Computed values

With ωB97M-V//r²SCAN+rVV10 with a CCSD(T) cluster correction, we obtain for the ligand transfer F* + Al(C2H5)3 → C2H5* + AlF(C2H5)2, which hands C2H5 to a top Si atom (originally bonded to 3 O and 1 F) on amorphous-phase SiO₂, θ(F) = 4.1 nm⁻² (1.45 nm² supercell) (remark: r2SCAN+rVV10 missed its lab check on barriers; a higher saddle may lie on the way; one patch of a glass that a learned potential made; the surface is metastable, as it has a lower form) an activation barrier relative to the adsorbed state of 1.08 eV, an ETS − E_separated reactants of 0.33 eV and a reverse activation barrier relative to the adsorbed products of 1.50 eV.